{"compound": "FeCoO2", "space_group": "P2/m", "system": "-0.75% biaxial strain in the (100) plane", "method": "DFT-PBEsol", "largest local magnetic moment (spin contribution) [μ_B]": 3.422, "strain energy [meV atom⁻¹]": 0.959, "average in-plane normal stress (+ tensile, − compressive) [GPa]": -2.083}
{"compound": "ZrCrN2", "space_group": "P-3m1", "system": "keeping the ZrMoN2 lattice", "method": "DFT-HSE06", "largest local magnetic moment (spin contribution) [μ_B]": 2.441}